Calculated properties

r2SCAN gives a Zn atom (neighbours O at 1.85, 1.95 and 2.01 Å; nearest metal In at 2.99 Å; 2.25 Å from the defect) at an O vacancy holding one H (charge 0; as H on metal; the missing O was bonded to 1 In, 1 Ga and 1 Zn; nearest metals In at 1.7 Å, Zn at 2.2 Å, Zn at 3.2 Å, In at 3.4 Å and Ga at 3.4 Å) in low-density amorphous InGaZnO<sub>4</sub> (4.75 g/cm³) (remark: not checked against measurements; a learned potential made the glass; the isotropic part lacks core polarization; this form is never the stable one in HSE06) a ⁶⁷Zn isotropic hf coupling of 9.9 MHz, a smallest-magnitude principal component of the zinc-67 hyperfine interaction of 8.0 MHz, a principal ⁶⁷Zn hyperfine coupling constant of intermediate magnitude of 9.1 MHz and a largest-magnitude ⁶⁷Zn A-tensor principal component of 12.4 MHz.
r2SCAN gives a Zn atom (neighbours O at 1.90, 1.97 and 1.99 Å; nearest metal Zn at 2.90 Å; 1.99 Å from the defect) with the most spin in its sphere at an O vacancy (charge +1; the missing O was bonded to 4 Zn; nearest metals Zn at 2.0 Å, Zn at 2.0 Å, Zn at 2.1 Å, Zn at 2.2 Å and Zn at 2.8 Å) in amorphous Ga-Zn oxide (Ga:Zn = 1:5) (remark: not checked against measurements; a learned potential made the glass; it may ionize in a larger cell; the isotropic part lacks core polarization; this form is never the stable one in HSE06) a ⁶⁷Zn isotropic hf coupling of 140 MHz, a smallest-magnitude principal component of the zinc-67 hyperfine interaction of 135 MHz, a principal ⁶⁷Zn hyperfine coupling constant of intermediate magnitude of 136 MHz and a largest-magnitude ⁶⁷Zn A-tensor principal component of 150 MHz.